Calculated properties

formula	symmetry	case	functional	remark	result
tetragonal AuNiSi$_{4}$	P4/mmm	under an applied pressure of 4.5 GPa	PBEsol	doubtful	mean density of states in a window of roughly ±0.2 eV centred on E$_{F}$ 0.364 states/eV per atom
NiAgIn	P3m1	+2% uniaxial strain along [1-100], other dimensions held	PBE	-	mean density of states in a window of roughly ±0.2 eV centred on E$_{F}$ 0.500 states/eV per atom
Cu2CdSnO4	P-3m1	+0.75% biaxial strain in the (0001) plane	LDA	doubtful: the average over energy may be far from the value at the Fermi level itself, and can even change the other way	mean density of states in a window of roughly ±0.2 eV centred on E$_{F}$ 0.482 states/eV per atom
trigonal NbMnAs$_{2}$	P$\bar{3}$m1	-1% equibiaxial strain in (0001)	PBEsol	-	mean density of states in a window of roughly ±0.2 eV centred on E$_{F}$ 0.561 states/eV per atom; average Fermi velocity 3.010 10⁵ m/s; spin polarization around the Fermi energy -16.70 %; maximum local spin moment 2.156 μ_B; strain energy per atom 1.481 meV/atom; average in-plane normal stress (+ tensile, − compressive) -1.400 GPa
rhombohedral MnBiO$_{3}$	R3c	-	LDA	doubtful	mean density of states in a window of roughly ±0.2 eV centred on E$_{F}$ 0.139 states/eV per atom
orthorhombic CuNiCo	Imm2	+3% equibiaxial strain in (100)	r²SCAN	-	mean density of states in a window of roughly ±0.2 eV centred on E$_{F}$ 0.997 states/eV per atom; average Fermi velocity 2.791 10⁵ m/s; spin polarization around the Fermi energy -71.47 %; maximum local spin moment 1.951 μ_B
tetragonal Co$_{2}$RhW	P4/mmm	-	PBEsol	-	mean density of states in a window of roughly ±0.2 eV centred on E$_{F}$ 0.726 states/eV per atom; average Fermi velocity 2.743 10⁵ m/s; spin polarization around the Fermi energy -4.84 %; maximum local spin moment 0.285 μ_B
tetragonal ZrHfC$_{2}$	P4/mmm	-	r²SCAN+rVV10	-	mean density of states in a window of roughly ±0.2 eV centred on E$_{F}$ 0.121 states/eV per atom